Computed values

When CrVTeBr3 (space group Pmm2) is calculated with r2SCAN+U+rVV10, the ρ is 4.91 g cm⁻³ and the N(EF) is 0.367 per eV per atom.